DFT results

Formula, Case, Functional, Remark, "Log10 of the equilibrium fractional coverage by the intact molecule, ignoring reactions (250 °C)"
amorphous SiO2 surface with an OH density of 4.1 nm⁻², "(cyclopentadienyl)trimethoxohafnium adsorbed on a full inhibitor layer of bis(dimethylamino)dimethylsilane (bound by SiMe2(NMe2)2 + H* → SiC4H12N* + C2H7N; 2.1 per nm²), 1.45 nm² slab cell, gas phase at 10 Pa", transition-state theory on r²SCAN+rVV10, not checked against measurements; one patch of a glass that a learned potential made; the slab has a lower form; with estimated vibrations, -8.0